Computed values

At the r2SCAN+rVV10 level, a Si dangling bond back-bonded to three Si atoms near the SiO2/Si(001) interface (model 3) (0.8 Å into the Si from interface 2, total charge 0, reaction: Si• + H2O → Si-OH + H) (remark: one path at one site in one model; the bonds that change differ from those named; the released atom ends up bonded, not free; an end point may not be fully relaxed; not checked against measurements) shows an energy of the transition state relative to the neutral dangling bond alone and H2O in the gas of 0.58 eV. At the rev-vdW-DF2 level, the surface reaction CH3OH_ads → CH3_ads + OH_ads on Mo5Si3(110), Si termination (remark: not checked against measurements) shows a reaction energy (each species adsorbed separately) of -1.44 eV. At the HSE06 on r2SCAN geometries level, an O atom (bonded to 4 In; 3.71 Å from the defect) at an O vacancy with one H 2.1 Å away (charge -1; as H on metal; the missing O was bonded to 3 In; the metals nearest to the vacant site are In at 1.6 Å, In at 1.8 Å, In at 2.1 Å, In at 3.6 Å and In at 3.8 Å) in amorphous In2O3 (remark: such values missed their lab check; a learned potential made the glass; it may ionize in a larger cell; metals trap two of the electrons, and in HSE06 such forms are almost never as stable as charge +1; the sign means little, as η is near 1) shows a quadrupole coupling C_Q of ¹⁷O of -3.20 MHz. According to r2SCAN+rVV10, a surface O atom (bonded to 2 Hf, and to Hf of the adsorbate; 0.2 Å below the adsorbate-free surface's top heavy atom) beside the adsorbed product of the step O-H* + O-Hf(C5H5)(NMe2)2* → (O)2Hf(C5H5)(NMe2)* + HNMe2 (earlier: HfCp(NMe2)3 binds at O-H and loses NMe2 as HNMe2) on hydroxylated monoclinic HfO2(001), with 7.6 bridging OH per nm² (coverage 0.95 per nm²) (remark: the product may have lower forms) has a shortest bond length O-Hf of 2.13 Å, a longest bond length O-Hf of 2.15 Å and a bond length O-Hf (to the adsorbate) of 2.00 Å. According to optB88-vdW//rev-vdW-DF2, the SiCl4* → SiCl3* + Cl* step on Si-terminated C54-TiSi2(111) at an Cl precoverage of 10.3 nm⁻² (surface cell area 1.36 nm²) (remark: the same calculation in rev-vdW-DF2 missed its lab check on clean surfaces' barriers; the layer has a lower arrangement that the search missed; the barrier may be too high, as the path starts above the reactants' lowest state; the surface itself rearranges; counts from the reactant's rearranged layer; the top may be too high, as its layer is in a higher form than the reactant's; may include a further rebuilding of the surface; the barrier may be too low, as DFT didn't follow the whole path) has an energy of the transition state relative to the gas-phase reactant of 1.61 eV. At the r2SCAN+rVV10 level, a gain peak (mostly the Si-H stretch of SiH bonded to three Si) in the infrared difference spectrum (after less before, reacting groups only, field normal to the surface, 20 cm-1 line width) of the step SiH4(g) → SiH3* + H* (at neighbouring atoms of two dimers in one row (bare Si and bare Ge)) on clean Si(001)-(2×1) surface (cell area 2.4 nm²) (remark: not checked against measurements; the product may have lower forms) shows an infrared intensity gained (per cell, as that of one line of the same height) of 11 km/mol. According to transition-state theory on RPBE, Ta adatom at a close-packed Ni(100) step (remark: the same calculation in r2SCAN+rVV10 missed its lab check on barriers; the adatom is metastable, as it's lower once it enters or rearranges the surface) has a rate per path of hopping along the step's foot (25 °C) of 7300 s⁻¹, a rate per path of hopping along the step's foot (100 °C) of 380000 s⁻¹, a rate per path of hopping along the step's foot (250 °C) of 3.4e+07 s⁻¹ and a rate per path of hopping along the step's foot (400 °C) of 4.1e+08 s⁻¹. According to DFT-PBEsol, the band of the O-H stretch of OH bonded to two Al (the lower in wavenumber of 2 such; one mode per cell) at the reacting site before the step O-H* + SiPh(OMe)3 → O-SiPh(OMe)2* + MeOH on hydroxylated (0001) surface of α-Al2O3 at a bridging OH coverage of 15.3 nm⁻² (cell area 1.4 nm²) has a mean length of the stretching bonds of 0.973 Å.